Calculated properties

We ran DFT (r2SCAN) on Nb₆Re (space group R-3, #148) and found that its mean density of states in a window of roughly ±0.2 eV centred on E_F is 0.935 states/eV per atom.
We ran PET-MAD-S 1.6 (machine-learned potential) on CaGe₂P₂ (space group R-3m, #166) ((0001) plane strained biaxially by -0.8%) and found that its V/N is 20 Å³ per atom.
We ran LAK on BeHgC₂N₄ (space group C222, #21) and found that its calculated bandgap energy is 1.8 eV.
When Co₂CuSn (space group Fm-3m, #225) is calculated with DFT (LDA) (remark: without LO-TO splitting), the highest optical phonon frequency at Γ is 256 1/cm.
When Ba5Zn6 (space group P-6m2) is calculated with SCAN+rVV10, the V/N is 30 Å³ per atom.
We ran MACE-MPA-0 (machine-learned potential) on Ca2ScAg4Ge3 (space group P-4m2) and found that its c44 is 22.40 GPa, its Hill-averaged Poisson ratio is 0.332, its isotropic aggregate V_P is 3.806 km/s, its S-wave velocity of the polycrystalline material is 1.909 km/s and its Debye temperature derived from elastic moduli is 228.2 K.
We ran DFT (r2SCAN) on Sc₂Mn₂CSi₂ (space group C2/m, #12) (ferromagnetic configuration) and found that its cell length a is 10.23 angstrom, its unit-cell parameter b is 3.615 angstrom, its cell length c is 6.598 angstrom, its crystallographic density D_x is 4.503 g/cc, its mean nearest-neighbor separation is 2.129 angstrom and its lattice parameter β (conventional cell) is 125.9 degrees.
When Na₄SnP₂ (space group R-3m, #166) is calculated with DFT (r2SCAN), the crystallographic density D_x is 2.493 g/cc, the mean nearest-neighbor separation is 2.755 angstrom, the cell length a is 4.886 angstrom, the cell length c is 26.34 angstrom and the mean distance d_avg of the 2 nearest atoms from the Sn site is 2.512 angstrom.
When B3P2As (space group Pmm2) is calculated with GFN1-xTB (tight binding) (remark: doubtful), the CBM effective mass is 0.41 m_0.
We ran vdW-DF3-opt1 on MgIn₂SnN₄ (space group Pmm2, #25) and found that its mean density of states in a window of roughly ±0.2 eV centred on E_F is 0.038 states/eV per atom.
We ran r²SCAN+rVV10 on W₂CrSe₄Te₂ (space group P3m1, #156) and found that its cell length a is 3.351 angstrom, its cell length c is 20.79 angstrom, its crystallographic density D_x is 8.137 g/cc, its mean nearest-neighbor separation is 2.560 angstrom, its minimum first-shell coordination distance d_min of W is 2.544 angstrom and its longest W bond length in the first coordination shell is 2.544 angstrom.
When CoCu₂In₄ (space group R-3m, #166) is calculated with SevenNet-0 (machine-learned potential), the V/N is 19 Å³ per atom.
We ran OFR2 on La₃YIn₄ (space group P4/mmm, #123) (remark: doubtful: it includes the strain energy of another functional's geometry) and found that its E_f is -0.6 eV atom⁻¹.
When ordered Cu₂Te₀.₅Se₂.₅ (space group I4/m, #87) is calculated with MACE-MPA-0 (machine-learned potential), the Hill shear modulus is 27.01 GPa, the polycrystalline Young's modulus (Hill) is 72.44 GPa, the c11 is 123.6 GPa, the c12 is 62.90 GPa, the c13 is 47.86 GPa and the c33 is 120.3 GPa.
We ran DFT (r2SCAN) on TiAl₂ (space group Pmmn, #59) and found that its mean density of states in a window of roughly ±0.2 eV centred on E_F is 0.633 states/eV per atom.
We ran DFT (LDA) on MgNiN (space group P4/mmm) (remark: doubtful: it includes the strain energy of another functional's geometry) and found that its E_f is -0.6 eV atom⁻¹.
We ran hybrid DFT (HSE06) on WRh2Co (space group Ama2) and found that its calculated bandgap energy is 0.0 eV.
When HfO₂ (space group Pa-3, #205) is calculated with DFT (PBEsol), the CBM effective mass is 0.64 m_0.
We ran rev-vdW-DF2 on LiMgBi (space group Cmcm, #63) and found that its V/N is 25 Å³ per atom.
We ran hybrid DFT (HSE06) on Na₃AlF₆ (space group I4/mmm, #139) and found that its crystallographic density D_x is 2.400 g/cc, its mean nearest-neighbor separation is 1.930 angstrom, its cell length a is 6.132 angstrom, its cell length c is 7.727 angstrom and its mean radius of the first coordination shell around the sodium site is 2.257 angstrom. Measurements on Na3AlF6 (cryolite, P21/c) find a density of 2.95 g/cm³ (298 K).
We ran PET-OMat-S (machine-learned potential) on Ru₈Ge (space group I4/mmm, #139) and found that its V/N is 14 Å³ per atom.
When Tl2NaSbO4 (space group I-4) is calculated with DFT (PBEsol), the calculated lowest direct bandgap is 1.976 eV.
We ran r²SCAN+rVV10 on C₈H₇SbS₂ (space group P2₁, #4) (remark: doubtful: it includes the strain energy of another functional's geometry) and found that its E_f is 0.2 eV atom⁻¹.
When Pd₂PtAuZn (space group Cmcm, #63) is calculated with HSE12s, the mean density of states in a window of roughly ±0.2 eV centred on E_F is 0.354 states/eV per atom.